Simulation summary

Task: estimate the r2SCAN+rVV10 result for La₅PtSb₂ (Pbam, #55).
Answer: mean atoms-in-molecules (AIM) charge on La 1.19 e, mean atoms-in-molecules (AIM) charge on Pt -2.33 e and mean atoms-in-molecules (AIM) charge on Sb -1.81 e

Q: What does r2SCAN+rVV10 give for VOSe (P3m1)?
A: The mean atoms-in-molecules (AIM) charge on V is 1.74 e, the mean atoms-in-molecules (AIM) charge on O is -1.19 e and the mean atoms-in-molecules (AIM) charge on Se is -0.55 e.